{"compound": "Ir self-diffusion along the coincidence interface of Ir(111) with N-terminated WC-type TaN(0001)", "system": "commensurate 16:13 interface supercell, rotated 13.9°, TaN strained 2.7%/2.7%", "method": "r²SCAN", "remark": "this method missed its lab check; an idealized interface", "Ir vacancy formation energy [eV]": 0.71, "self-interstitial formation energy E_f^SIA of Ir [eV]": 0.20}
{"compound": "gas-phase dissociative ionization e⁻ + GaMe(dmae) → Ga(dmae) + CH3⁺ + 2 e⁻", "system": "dmae: 2-dimethylaminoethoxo", "method": "r²SCAN-D4//ωB97X-D3(BJ)", "remark": "not checked against measurements", "0 K thermochemical limit for the reaction [eV]": 11.22}